Simulation summary

HSE06 hybrid DFT run on RhCoAl2 in Fm-3m, No. 225, Fe_Co, site fraction 1/8 finished: D(E) averaged from about 0.4 eV below to about 0.4 eV above E_F = 0.166 states/eV per atom
DFT (PBEsol) run on Hf2Ti3C4 in C2/m, No. 12 finished: D(E) averaged from about 0.4 eV below to about 0.4 eV above E_F = 0.270 states/eV per atom
r2SCAN meta-GGA run on YNiP in P63/mmc, No. 194, V_P[0], 36 atoms per supercell finished: D(E) averaged from about 0.4 eV below to about 0.4 eV above E_F = 0.448 states/eV per atom
MVS run on Pt4SSe4Te3 in Pm finished: D(E) averaged from about 0.4 eV below to about 0.4 eV above E_F = 0.241 states/eV per atom
r2SCAN meta-GGA run on Al4Hf2ZrC6 in R3m, No. 160, Si_C (site 2 of 6), site fraction 1/24 finished: D(E) averaged from about 0.4 eV below to about 0.4 eV above E_F = 0.123 states/eV per atom
r²SCAN+SOC run on Sc5AsTe5 in C2/m, No. 12 finished: D(E) averaged from about 0.4 eV below to about 0.4 eV above E_F = 0.404 states/eV per atom
DFT (PBEsol) run on L12 Fe3Ga, Hg_Ga, site fraction 1/8 finished: D(E) averaged from about 0.4 eV below to about 0.4 eV above E_F = 0.707 states/eV per atom, spin polarization around the Fermi energy = -17.76 %, net spin magnetisation per cell = 55.5 μ_B, maximum local spin moment = 2.391 μ_B
r2SCAN meta-GGA run on La2Au3GaAl4 in C222, No. 21 finished: D(E) averaged from about 0.4 eV below to about 0.4 eV above E_F = 0.419 states/eV per atom
HSE06 hybrid DFT run on BaPd2SnSb in P4/nmm, No. 129 finished: D(E) averaged from about 0.4 eV below to about 0.4 eV above E_F = 0.427 states/eV per atom
HSE06 hybrid DFT run on Sc6AlSn in P4/mmm, No. 123, Sb_Sn, site fraction 1/4 finished: D(E) averaged from about 0.4 eV below to about 0.4 eV above E_F = 1.238 states/eV per atom
DFT (PBEsol) run on In4Al2N3P3 in Cm, No. 8 finished: D(E) averaged from about 0.4 eV below to about 0.4 eV above E_F = 0.110 states/eV per atom
HSE06 hybrid DFT run on Ti5Ru6Zn in C2/m, No. 12, Hf_Ti (site 2 of 3), site fraction 1/10 finished: D(E) averaged from about 0.4 eV below to about 0.4 eV above E_F = 0.360 states/eV per atom
r²SCAN+D3(BJ)-ATM run on Sr6Y3CdAg5 in C2/m, No. 12, far configuration finished: D(E) averaged from about 0.4 eV below to about 0.4 eV above E_F = 0.885 states/eV per atom
DFT-LDA run on ScHf3N2 in P-3m1, neutral H interstitial, 36-atom cell finished: D(E) averaged from about 0.4 eV below to about 0.4 eV above E_F = 0.706 states/eV per atom
HSE06 hybrid DFT run on Sc3SnO in Pm-3m, No. 221, V_Sn[0], 35 atoms per supercell finished: D(E) averaged from about 0.4 eV below to about 0.4 eV above E_F = 0.668 states/eV per atom
DFT (PBEsol) run on HfCo4Ge6 in I-42m, No. 121 finished: D(E) averaged from about 0.4 eV below to about 0.4 eV above E_F = 0.525 states/eV per atom
r2SCAN meta-GGA run on ScZrNi2 in Fm-3m, No. 225 finished: D(E) averaged from about 0.4 eV below to about 0.4 eV above E_F = 0.837 states/eV per atom
HSE03 run on LaPtBi in P63mc, No. 186 finished: D(E) averaged from about 0.4 eV below to about 0.4 eV above E_F = 0.262 states/eV per atom
HSE06 hybrid DFT run on Cu4InSn2Bi in Pmm2, No. 25 finished: D(E) averaged from about 0.4 eV below to about 0.4 eV above E_F = 0.292 states/eV per atom, Cu4Sn3Bi–Cu4In3Bi mixing energy (Pmm2 endmembers as reference) = -13.40 meV per atom
r²SCAN+D3(BJ)-ATM run on Ti6InBi in Pm-3, No. 200 finished: D(E) averaged from about 0.4 eV below to about 0.4 eV above E_F = 1.399 states/eV per atom
rev-vdW-DF2 run on Mg2Pt4AlSi3 in P-4m2, neutral Pt vacancy (site 1 of 3), 40-atom cell finished: D(E) averaged from about 0.4 eV below to about 0.4 eV above E_F = 0.419 states/eV per atom
HISS run on Ti6Sn2Pt in P-62m finished: D(E) averaged from about 0.4 eV below to about 0.4 eV above E_F = 0.633 states/eV per atom
r²SCAN+rVV10 run on YLuNi2In4 in Amm2, No. 38 finished: D(E) averaged from about 0.4 eV below to about 0.4 eV above E_F = 0.411 states/eV per atom, YNiIn2–LuNiIn2 mixing energy (Cmcm endmembers as reference) = 0.850 meV per atom
HSE06 hybrid DFT run on Ti5InGa2 in I4/mcm, No. 140, Ti_Ga[0], 32 atoms per supercell finished: D(E) averaged from about 0.4 eV below to about 0.4 eV above E_F = 0.749 states/eV per atom
vdW-DF2 run on Hf3Nb2Mo3C4 in P3m1, No. 156, Ta_Nb (next to 3 Hf, 3 Mo and 6 Nb), 16.7% Ta-doped finished: D(E) averaged from about 0.4 eV below to about 0.4 eV above E_F = 0.724 states/eV per atom
HSE06 hybrid DFT run on NbMo3 in Immm finished: D(E) averaged from about 0.4 eV below to about 0.4 eV above E_F = 0.421 states/eV per atom
HISS run on Ba2SrPd4Sn3 in P-4m2, No. 115 finished: D(E) averaged from about 0.4 eV below to about 0.4 eV above E_F = 0.473 states/eV per atom
r²SCAN+D3(BJ)-ATM run on Ba3Zn4Si4 in C2/m, Al substituting for Zn (4-fold site), 1 in 12 finished: D(E) averaged from about 0.4 eV below to about 0.4 eV above E_F = 0.306 states/eV per atom
HSE06 hybrid DFT run on HfRh6SiP3 in P-6, No. 174, C_P, 11.1% C-doped finished: D(E) averaged from about 0.4 eV below to about 0.4 eV above E_F = 0.304 states/eV per atom
r2SCAN meta-GGA run on NbMoPt2Al4 in Pmm2, No. 25, V_Pt[0] (next to 6 Al, 4 Nb and 2 Pt), 32 atoms per supercell finished: D(E) averaged from about 0.4 eV below to about 0.4 eV above E_F = 0.517 states/eV per atom
MS1 run on ordered Sn0.6Si0.4 in Cm, No. 8 finished: D(E) averaged from about 0.4 eV below to about 0.4 eV above E_F = 0.114 states/eV per atom
vdW-DF3-opt2 run on TaPtS2Se2 in P3m1 finished: D(E) averaged from about 0.4 eV below to about 0.4 eV above E_F = 0.313 states/eV per atom